Simulation summary

formula & case & theory & remark & ²⁷Al Fermi contact coupling A$_{iso}$ [MHz] & ²⁷Al anisotropic hyperfine constant b (A∥ = a + 2b) [MHz] \\
\hline
aluminium nitride & Ge$_{Al}$-N$_{i}$ associate, charge +1, spin 1/2, about Cs symmetry, nucleus: Al with 4 N at 1.84 to 1.88 Å, 2.54 Å from the atom with the most spin, mean of 2 alike & HSE06 & the isotropic part lacks core polarization & 55.4 & 8.42 \\
theta-aluminium oxide & Hf$_{Al}$-V$_{O}$ associate, charge 0, spin 1/2, on the Al site with 6 O at a mean 1.93 Å and the O site with 3 Al at a mean 1.79 Å, about Cs symmetry, nucleus: Al with 4 O at 1.74 to 1.80 Å, 5.07 Å from the atom with the most spin, mean of 2 alike & HSE06 & the isotropic part lacks core polarization & 13.7 & 1.01 \\